Computed values

- the reaction CF3CCHC(CF2)O* → CF2CCHC(CF2)O* + F* on Al-terminated θ-CuAl2(001): rev-vdW-DF2 (remark: the barrier may be far too high, as the path may not begin at the reactant's lowest pose) length of the breaking C-F bond in the transition state 1.52 Å, magnitude of the imaginary vibrational wavenumber at the saddle point, slab kept rigid 92 1/cm, net adsorbate charge at the transition state from Bader analysis -3.14 e, ZPE(TS) − ZPE(reactant state) 0.03 eV